Computed values

crystal  symmetry  case  functional  remark  result
rhombohedral perovskite LaAlO3  -  Si substituting for Al neighboring the H interstitial (Si_Al–H_i), charge 0, C1 symmetry, atom: the defect's Si, with 6 O as neighbours  r2SCAN  may depend on the cell's size and k-points  ωE (stiffest axis, all other atoms clamped) 567 1/cm; middle principal Einstein frequency of the atom with the rest of the lattice held fixed 463 1/cm; Einstein-oscillator wavenumber ν̃_E for one atom vibrating along its axis of smallest force constant in an otherwise rigid lattice 456 1/cm
F-43m AlAs containing 3.4×10²⁰ cm⁻³ of Cd_Al defects (1.56% of Al sites)  -  neutral dopants on a regular lattice, r2SCAN cell of the dopant-free crystal, SOC off  r2SCAN  not checked against measurements; its carriers are neither clearly free nor bound; the valence band edge is ill-defined  doping-induced shift of the lowest sublevel of the split valence band edge -0.202 eV; weight of the lowest split VBM level in the spectral function 26 %; shift of the second-lowest VBM sublevel (doped − undoped) 0.114 eV; Bloch spectral weight of the second level of the split VBM in order of increasing energy 72 %
Nb at the Σ3 symmetric tilt boundary with (112) boundary plane and [1-10] tilt axis in fcc Rh  -  Rh substitutional site, 0.5 Å off the boundary plane, 1 solute/0.71 nm²  r2SCAN  this method missed its lab check  energy change on moving the solute from a substitutional site in bulk Rh to the segregation site 0.15 eV
0.25 ML O(fcc)/Ir(111)-(2×2)  -  surface Ir atom (bonded to 9 Ir, and to Mo of the adsorbate; 1.3 Å below the adsorbate-free surface's top heavy atom) beside reacted MoCl5 (split into Cl4Mo (on Ir and O) and Cl (on Ir)), adsorption density 0.98 nm⁻²  RPBE ΔSCF on r²SCAN+rVV10 geometries  its lab check passed, but had no case like this; other products may be lower  Ir 4f7/2 binding energy (referenced to the Fermi level, calibrated to one measured line) 60.63 eV; XPS chemical shift of Ir 4f7/2 from the substrate component -0.18 eV
surface reaction Al(N(CH3)2)2(ads) + NiCl2(ads) → Al(N(CH3)2)2Cl(ads) + NiCl(ads) on Al-terminated NiAl(100)  -  -  harmonic transition-state theory on RPBE//rev-vdW-DF2  the saddle is only one stage's, and another may be higher; DFT didn't follow the whole path  log10 of the site-normalized forward rate constant in s⁻¹ at unit coverages, 200 °C 7.7; log10 of the site-normalized forward rate constant in s⁻¹ at unit coverages, 300 °C 8.8; log10 of the site-normalized forward rate constant in s⁻¹ at unit coverages, 400 °C 9.5; common logarithm of the rate constant of the back reaction in s⁻¹ per site, at 300 °C and unit coverages 6.2
P diffusion away from the bulk at the Si-terminated CoSi2(111) surface  -  2.0 P atoms/nm², from the lowest-energy site at a depth of 2.58–5.16 Å to the lowest-energy site within 2.58 Å below the surface  BEEF-vdW on rescaled rev-vdW-DF2 geometries  not checked against measurements; the thin clean slab is slightly more stable with its upper planes slid; metastable, as a structure with a displaced host atom lies over 1 eV lower; a whole plane shifted sideways, so it may depend on the slab's size; the saddle leads to a state with a displaced host atom; not the effective barrier, as the route passes a lower minimum that would trap the atom  energy of the saddle point relative to the starting site, without zero-point energy 0.64 eV
a-In–Ga–Zn–O with cation ratio In:Ga:Zn = 1:4:1  -  O atom (bonded to 1 In and 2 Ga; 3.49 Å from the defect) at an O vacancy holding one H (charge +1; as H on metal; the missing O was bonded to 1 In and 2 Ga; nearest metals Ga at 1.8 Å, Ga at 1.9 Å, In at 2.4 Å, Ga at 3.2 Å and Ga at 3.5 Å)  LAK on r²SCAN geometries  such values missed their lab check; a learned potential made the glass; the sign means little, as η is near 1  C_Q(¹⁷O) -3.96 MHz
tetragonal W2N  I4_1/amd, No. 141  substrate-free layer, 1.18 nm thick, parallel to the (001) plane, 18-atomic-layer slab, W-terminated on both sides, unrelaxed spacing of 0.14 Å to the subsurface N layer  RPBE on rescaled r²SCAN geometries  -  density of states at the Fermi level 0.626 states/(eV atom)
elementary step Pt(CH2CHCH2)2* → Pt(CH2CHCH2)(CH2CHCH)* + H* on the I-precovered (5.7 per nm²) Si-terminated PtSi(011) surface, axes b < a < c  -  slab area 1.58 × 10⁻¹⁴ cm² per cell  rev-vdW-DF2  this method missed its lab check on clean surfaces' barriers; the surface itself rearranges; the layer rearranges into a higher form than its reference, and a lower one may exist; an adsorbed state may be short-lived; only an estimate, as no saddle converged  activation energy from the adsorbed reactant 1.04 eV
ZnEt2 adsorbed on bare Ru(10-10)  -  coverage 1.09 per nm², intact  r²SCAN+rVV10  at best metastable, as a reacted form is lower in r2SCAN+rVV10  length of the shortest adsorbate-to-surface Zn-Ru bond 2.54 Å; length of the shortest adsorbate-to-surface C-Ru bond 2.34 Å; largest change in zinc-carbon bond length on adsorption 0.178 Å; largest change in carbon-hydrogen bond length on adsorption 0.021 Å; largest change in d(C–C) from the free to the adsorbed molecule -0.010 Å
the aqueous cleavage of the Si-H bond of Si(SiH3)F2-H (a cluster model of silicon) by F⁻ with NH4⁺  -  3 further explicit waters, etchant at 1 mol/L, its parts already together, associative path  ωB97M-V/SMD//B3LYP-D4  this method missed its lab check  G_rel of the reactant complex (RC) at 25 °C, with the infinitely separated reactants set to zero 24.5 kJ mol⁻¹; Gibbs energy of the first transition state relative to the separated reactants (Si-F forms and Si-O forms, 25 °C) 50.0 kJ/mol; free energy of the adduct intermediate relative to the isolated reactants at 25 °C 10.2 kJ mol⁻¹; G_rel of TS2 (Si-H scission, 3 H transfers, T = 25 °C, isolated reactants as zero) 67.9 kJ mol⁻¹; ΔG(separated reactants → product complex) at 25 °C -109.0 kJ mol⁻¹
gaseous GeMe3(CH2tBu)  -  name: trimethyl(neopentyl)germane  G0W0@ωB97X-D3(BJ)//ωB97X-D3(BJ)  -  ionization energy of occupied level 7, counted from the highest, degenerate levels grouped 14.0 eV; ionization energy of occupied level 8, counted from the highest, degenerate levels grouped 14.3 eV; ionization energy of occupied level 9, counted from the highest, degenerate levels grouped 14.9 eV; ionization energy of occupied level 10, counted from the highest, degenerate levels grouped 15.4 eV; ionization energy of occupied level 11, counted from the highest, degenerate levels grouped 16.0 eV; ionization energy of occupied level 12, counted from the highest, degenerate levels grouped 17.8 eV
Al2SbAs  P-4m2  interstitial Fe, an ordered alloy  HSE06  this charge state isn't settled  shortest Fe–Al bond length, q = +1 2.66 Å
reaction MoO2(acac)2* → MoO2(CH3C(O)CC(CH3)O)(acac)* + H* on Mo(110) precovered with 24.0 B per nm²  -  1.75 nm² cell, acac: acetylacetonate  harmonic transition-state theory on r²SCAN+rVV10//rev-vdW-DF2  the same calculation in rev-vdW-DF2 missed its lab check on clean surfaces' barriers; a ligand has nearly left the adsorbed molecule; the barrier may be too high, as the path starts above the reactants' lowest state; the search may have missed a lower arrangement of the layer; may be too fast, as any rise to the separated fragments isn't counted  log10 k_fwd (s⁻¹) at 200 °C -6.3; log10 k_fwd (s⁻¹) at 300 °C -2.9; log10 k_fwd (s⁻¹) at 400 °C -0.5
W(110) with 0.5 ML O in threefold hollows, (2×1)  -  recoil ejection of W from the surface, outward kick perpendicular to the surface on the W atom (10 W-W plus 2 W-O surface bonds, 1.14 Å below the top atom), 1.13 nm² supercell at 0 K  r²SCAN molecular dynamics  not checked against measurements; the free atom's calculated spin isn't the real one's  estimated asymptotic outward kinetic energy of W for an initial recoil energy of 14.23 eV 0.29 eV; estimated asymptotic outward kinetic energy of W for an initial recoil energy of 15.04 eV 1.02 eV; estimated asymptotic outward kinetic energy of W for an initial recoil energy of 16.23 eV 2.07 eV
Hf0.75Zr0.25O2 (Pbcn, SG 60) with germanium at 3.12% of cation sites  -  fully relaxed, single Hf23Zr8GeO64 SQS  r²SCAN+rVV10  -  CN_eff(Ge) 5.9; d_mean(Ge), bond length 1.927 Å; CN_eff(Hf) 5.8; d_mean(Hf), bond length 2.080 Å; CN_eff(Zr) 5.8; d_mean(Zr), bond length 2.095 Å